crystal; symmetry; system; functional; remark; result; expt.
Al2SrBa2P4; C2/m; interstitial Ba diffusion, ion charge: 2, path: the easiest; r2SCAN+rVV10 on a learned potential's paths; -; migration barrier 1.10 eV; -
Ti; P63/mmc; Mo migration by the vacancy mechanism, hcp, on Ti's site, paired with a vacancy of Ti; DFT-r2SCAN; -; "migration barrier (in all three dimensions) 0.41 eV; top of the highest hop in which the guest moves 0.41 eV; activation energy of diffusion 2.59 eV; vacancy formation energy 2.34 eV; solute-vacancy binding energy (positive if they attract) 0.16 eV"; Ti (β, Im-3m): activation energy of diffusion 1.4397 eV (for Mo, below about 1200 C, radioactive tracer)
YOF; R-3m; Ga migration by the vacancy mechanism, rhombohedral, on Y's site, paired with a vacancy of Y, charge -3; DFT-HSE06; -; "migration barrier (within the (0 0 1) plane) 3.06 eV; top of the highest hop in which the guest moves 2.51 eV"; -
HfO2; -; diffusion of Hf-site Sc via Hf vacancies, polar orthorhombic, net charge -5; RPA+ on HSE06's orbitals; "The guest and the vacancy have formal charges of one sign, so they may repel, and be kept together only by the definition; The r2SCAN search in 96 sites also met a path whose top is at only about 2.2 eV; this method missed its lab check"; migration barrier (along [0 0 1]) 2.84 eV; -
Si; -; interstitial Cu diffusion, diamond-cubic, net charge 0, unpaired electrons: 1; DFT-r2SCAN; At the lowest form or the saddle a carrier is only weakly bound, and spreads over much of the supercell; migration barrier (in all three dimensions) 0.18 eV; -
C; Fd-3m; interstitial Hf diffusion, diamond-cubic, net charge 0; DFT-r2SCAN; -; migration barrier (in all three dimensions) 3.27 eV; -
GaAs; -; interstitial P diffusion, zinc-blende, singly negative; CCSD(T) embedded in RPA+; -; migration barrier (in all three dimensions) 0.88 eV; -
TiN; Fm-3m; diffusion of Ti-site Mn via Ti vacancies, rock-salt; DFT-r2SCAN; -; "migration barrier (in all three dimensions) 3.47 eV; top of the highest hop in which the guest moves 1.76 eV"; -
ZrO2; -; interstitial Fe diffusion, monoclinic, net charge 0, unpaired electrons: 2; RPA+ on r2SCAN's orbitals; this method missed its lab check; migration barrier (within the (1 0 0) plane) 2.34 eV; -
La2O3; -; Au migration by the interstitial mechanism, hexagonal, charge -1; DFT-HSE06; "In r2SCAN a form with the displaced host atom further from the guest, or the host further rearranged, lies up to 0.2 eV below the lowest compact form; this method missed its lab check"; migration barrier (within the (0 0 1) plane) 0.91 eV; -
high-temperature hexagonal Al2BaO4; -; interstitial Ba diffusion, ion charge: 2, path: the easiest; HSE06 on a learned potential's paths; -; migration barrier 1.00 eV; -
Si3N4; -; interstitial Au diffusion, β-phase, singly positive; DFT-HSE06; this method missed its lab check; migration barrier (along [0 0 1]) 0.22 eV; -
HfSiO4; -; diffusion of O-site F via O vacancies, zircon-type, singly positive; RPA+ on HSE06's orbitals; "In earlier runs, with structures that HSE06 relaxed itself, its barrier was 4.30 eV, so r2SCAN's may not suit this or the later methods; this method missed its lab check"; migration barrier (in all three dimensions) 4.41 eV; -
InP; -; Pt migration by the interstitial mechanism, zinc-blende, charge 0; DFT-r2SCAN; -; migration barrier (in all three dimensions) 0.88 eV; -
TiO2; I41/amd; interstitial Zn diffusion, anatase, doubly positive; DFT-HSE06; -; migration barrier (in all three dimensions) 0.66 eV; -
ZnTe; -; interstitial Cl diffusion, zinc-blende, singly negative; RPA+ on r2SCAN's orbitals; this method missed its lab check; migration barrier (in all three dimensions) 1.05 eV; -